Simulation summary

Formula & System & Method & Remark & ΔE$_B$(Ga 1s, initial state) with respect to the pristine-film Ga average [eV] & Initial-state ΔBE(Ga 1s) vs. the same atom without the defect [eV] \\
\hline
amorphous InGaZnO4 & Ga atom (neighbours O at 1.79, 1.84, 1.87 and 1.92 Å; nearest metal Ga at 3.16 Å; 2.33 Å from the defect) at interstitial H (charge +1; as a hydroxyl; nearest metals Ga at 2.3 Å, In at 2.7 Å, In at 2.8 Å, Ga at 2.8 Å and In at 3.0 Å) & r2SCAN meta-GGA & not checked against measurements; a learned potential made the glass; without the cell's charged background, about 0.2 eV higher per unit of positive charge; with the core hole its sign may differ & 0.25 & 0.38 \\